Fe$_5$Ge (#65)
functional: PBEsol
remark: doubtful: it relaxed to a cell whose proportions differ from the given one's by over 8%
DOS near E$_F$ (about ±0.2 eV): 0.960 states/eV per atom
spin polarisation of the electronic states near the Fermi level: -2.20 %
Voigt–Reuss–Hill shear modulus: 82.62 GPa
E$_{Hill}$: 215.9 GPa
highest spin moment of any atom: 2.296 Bohr magnetons
Poisson's ratio ν$_H$ in the Hill approximation: 0.307

Sn2C (Fm-3m)
functional: HSE06
DOS near E$_F$ (about ±0.2 eV): 0.195 states/eV per atom
Fermi-surface average of v$_F$: 9.550 10⁵ m/s

RhZr (#221)
functional: HSE06
DOS near E$_F$ (about ±0.2 eV): 0.745 states/eV per atom
Fermi-surface average of v$_F$: 6.564 10⁵ m/s

ordered HfPtZn$_{0.5}$Hg$_{0.5}$ (#12)
functional: TM
DOS near E$_F$ (about ±0.2 eV): 0.371 states/eV per atom

Ta$_3$Mn$_2$Fe (#123), with the lattice vectors of V$_3$Mn$_2$Fe
functional: PBEsol
DOS near E$_F$ (about ±0.2 eV): 0.512 states/eV per atom
spin polarisation of the electronic states near the Fermi level: 19.81 %
highest spin moment of any atom: 0.386 Bohr magnetons

LaPdSi (#187)
functional: r2SCAN+SOC
DOS near E$_F$ (about ±0.2 eV): 0.683 states/eV per atom
Fermi-surface average of v$_F$: 4.096 10⁵ m/s

LaPt$_2$Ag$_3$ (#191)
functional: r2SCAN
DOS near E$_F$ (about ±0.2 eV): 0.257 states/eV per atom
direction-averaged Drude plasma frequency: 4.550 eV
in-plane Drude plasma frequency: 3.233 eV
unscreened plasma frequency along c: 6.418 eV
direction-averaged ρλ: 20.26 10⁻¹⁶ Ω m²
ρ$_{0λ}$ within the basal plane: 35.07 10⁻¹⁶ Ω m²

Sr$_2$PtZn (#38)
functional: HSE06
DOS near E$_F$ (about ±0.2 eV): 0.440 states/eV per atom
Fermi-surface average of v$_F$: 5.513 10⁵ m/s
Voigt–Reuss–Hill shear modulus: 17.83 GPa
E$_{Hill}$: 45.41 GPa
Poisson's ratio ν$_H$ in the Hill approximation: 0.273
polycrystalline P-wave velocity: 3.045 km s⁻¹

HfTiN (#129)
functional: LAK
DOS near E$_F$ (about ±0.2 eV): 0.508 states/eV per atom

MgMnNi4Au2N2 (I4/mmm)
functional: HSE06
remark: not the ground state
DOS near E$_F$ (about ±0.2 eV): 0.147 states/eV per atom
spin polarisation of the electronic states near the Fermi level: -17.81 %
highest spin moment of any atom: 3.492 Bohr magnetons

ordered Ga$_{1.5}$Al$_{0.5}$AsBi (#156), with the lattice vectors of Ga$_3$AlAs$_2$Sb$_2$
functional: r2SCAN
DOS near E$_F$ (about ±0.2 eV): 0.076 states/eV per atom

W$_4$NiGaC$_2$ (#187)
functional: LDA
remark: doubtful: the average over energy may be far from the value at the Fermi level itself, and can even change the other way
DOS near E$_F$ (about ±0.2 eV): 0.657 states/eV per atom

TiAlO3 (R-3), (0001) plane strained biaxially by +1%
functional: r2SCAN
DOS near E$_F$ (about ±0.2 eV): 0.401 states/eV per atom
spin polarisation of the electronic states near the Fermi level: 100 %
highest spin moment of any atom: 0.736 Bohr magnetons
strain-induced change in total energy: 2.706 meV atom⁻¹
average in-plane stress (tensile positive): 4.434 GPa

ScZr$_2$MgN (#123), with the lattice vectors of ScZr$_2$ZnN
functional: SG4
DOS near E$_F$ (about ±0.2 eV): 0.449 states/eV per atom

Mg$_3$Zr$_2$ (#166)
functional: r2SCAN+SOC
DOS near E$_F$ (about ±0.2 eV): 0.652 states/eV per atom

TaRh$_2$ (#63), with the lattice vectors of TaPt$_2$
functional: r2SCAN
DOS near E$_F$ (about ±0.2 eV): 0.905 states/eV per atom
direction-averaged Drude plasma frequency: 3.773 eV
direction-averaged ρλ: 12.54 10⁻¹⁶ Ω m²

Mo6CoCu (Pm-3)
functional: AM05+SOC
DOS near E$_F$ (about ±0.2 eV): 1.142 states/eV per atom
maximum absolute local orbital moment: 0.057 Bohr magnetons

WPd$_2$ (#71), +2% isotropic strain within the (001) plane
functional: PBEsol
DOS near E$_F$ (about ±0.2 eV): 0.581 states/eV per atom
Fermi-surface average of v$_F$: 5.020 10⁵ m/s
strain-induced change in total energy: 18.48 meV atom⁻¹
average in-plane stress (tensile positive): 9.781 GPa

1T-NbTe$_2$, -0.5% uniaxial strain parallel to [1$\bar{1}$00]
functional: rVV10
DOS near E$_F$ (about ±0.2 eV): 0.718 states/eV per atom
Fermi-surface average of v$_F$: 4.104 10⁵ m/s
strain-induced change in total energy: 0.164 meV atom⁻¹
tension-positive uniaxial stress: -0.402 GPa

Nb$_5$W (#65)
functional: revTPSS
DOS near E$_F$ (about ±0.2 eV): 1.260 states/eV per atom

Ta3C2 (R-3m)
functional: HISS+SOC
DOS near E$_F$ (about ±0.2 eV): 0.210 states/eV per atom

NbPt$_2$Cu (#47), with the lattice vectors of WPt$_2$Cu
functional: EV93
DOS near E$_F$ (about ±0.2 eV): 0.537 states/eV per atom
Fermi-surface average of v$_F$: 5.640 10⁵ m/s

NbTiAl (#74)
functional: r2SCAN+rVV10
DOS near E$_F$ (about ±0.2 eV): 0.884 states/eV per atom

InAl$_3$N$_3$As (#156)
functional: WC
DOS near E$_F$ (about ±0.2 eV): 0.113 states/eV per atom

ZrWTi$_2$ (#225)
functional: r2SCAN
DOS near E$_F$ (about ±0.2 eV): 1.771 states/eV per atom
Fermi-surface average of v$_F$: 3.462 10⁵ m/s
direction-averaged Drude plasma frequency: 6.318 eV
direction-averaged ρλ: 5.238 10⁻¹⁶ Ω m²

ScPd$_4$AlGa$_2$ (#123)
functional: r2SCAN
DOS near E$_F$ (about ±0.2 eV): 0.406 states/eV per atom

TiAuZnAl (#216)
functional: AM05
DOS near E$_F$ (about ±0.2 eV): 0.961 states/eV per atom
Fermi-surface average of v$_F$: 2.273 10⁵ m/s

Mg$_2$NiAg (#123)
functional: SCAN+rVV10
DOS near E$_F$ (about ±0.2 eV): 0.437 states/eV per atom
Fermi-surface average of v$_F$: 6.747 10⁵ m/s

Pt$_2$RhAl (#123)
functional: HISS
DOS near E$_F$ (about ±0.2 eV): 0.377 states/eV per atom
Fermi-surface average of v$_F$: 7.164 10⁵ m/s

V$_5$Mo (#123)
functional: HSE06
DOS near E$_F$ (about ±0.2 eV): 1.091 states/eV per atom

ordered Hf$_{1.5}$Ti$_{0.5}$CGe (#156)
functional: r2SCAN+SOC
remark: doubtful
DOS near E$_F$ (about ±0.2 eV): 0.348 states/eV per atom

ε-Au$_3$In, -0.75% isotropic strain within the (001) plane
functional: r2SCAN
DOS near E$_F$ (about ±0.2 eV): 0.285 states/eV per atom
strain-induced change in total energy: 1.066 meV atom⁻¹
average in-plane stress (tensile positive): -1.287 GPa